Within anisotropic Eliashberg theory in PBEsol, ScTiBe2Ge2 in P63/mmc is found to have a superconducting transition temperature from anisotropic Eliashberg theory of 0.0 K.
Within a learned potential, which relaxed it where DFT didn't, Sc2CP in P63/mmc is found to have a relaxed volume (MLIP only) of 15.36 Å^3/atom, a ML-potential formation energy at its own relaxed geometry of -0.947 eV per atom and a ΔE_hull from MLFF-only structural relaxation of 165 meV/atom.
Within Boltzmann equation in PET-MAD, on a structure that the potential relaxed and DFT didn't, Cs2NbAsO2 in Cmc21 (temperature: 300) is found to have a coherence (tunnelling) conductivity normalised to total κ_L at 300 K (BTE, MLIP force constants) of 29 %, a MLIP-BTE ratio of four-phonon to total scattering for heat-conducting modes at T = 300 K of 26 % and a thermal-conductivity-weighted median phonon mean free path at 300 K from the BTE with a machine-learning interatomic potential of 3.3 nm.
Within a learned potential, harmonic, on a structure that the potential relaxed and DFT didn't, Li6Ba2Au in P4mm (element: Ba) is found to have a MLIP-predicted lowest ω_opt(Γ) (< 0 if imaginary) of 32 cm⁻¹, a highest Γ-point phonon frequency without LO-TO splitting (machine-learning potential) of 346 cm⁻¹, a lowest phonon frequency at cell-doubling wavevectors from a machine-learning potential (negative if imaginary) of -57 cm⁻¹, a largest imaginary phonon frequency from a machine-learning potential (given as negative, 0 if none) of -57 cm⁻¹ and a MLIP maximum phonon frequency of 360 cm⁻¹.